DFT results

| Formula | Theory | Remark | d(Ti–I) at the transition state for the bond being cleaved [Å] | Magnitude of the imaginary vibrational wavenumber at the saddle point, slab kept rigid [cm-1] | net adsorbate charge at the transition state from Bader analysis [e] | Zero-point energy correction to the forward activation energy [eV] |
|---|---|---|---|---|---|---|
| elementary step TiI3* → TiI2* + I* at the Si/Ti-terminated (0001) surface of Ti5Si3 | rev-vdW-DF2 | the saddle is mainly another motion than the bond's breaking | 2.93 | 10 | -0.43 | 0.00 |